Calculations on ordered ReS0.75Se1.25 in #156 with PBE+D3(BJ) yield a D_calc of 9.493 g/cm^3, a ⟨dNN⟩ of 2.459 Å, a cell length a of 3.143 Å, a c-axis length of 25.27 Å and an average Re-site bond length (6 nearest neighbors) of 2.486 Å.
With rev-vdW-DF2, we obtain for AlBAs2 in #51 a D_calc of 3.610 g/cm^3, a ⟨dNN⟩ of 2.068 Å, a cell length a of 7.103 Å, a b of 3.655 Å, a c-axis length of 6.649 Å and a first-shell ⟨d⟩ at the As site of 2.016 Å.